DFT results

Measurements on unstrained HfO2 (monoclinic, P21/c) find a band gap of 6.0 eV (approximate). m-hafnium oxide (-1% biaxial strain in the (010) plane) was studied in DD-PBE0, where its theoretical VBM–CBM gap equals 6.01 eV.